Task: estimate the r2SCAN result for Si: silicon with 2 O and 1 H added, in charge state −1, structure c03d08.
Answer: relative energy (starting structure = 0) -0.85 eV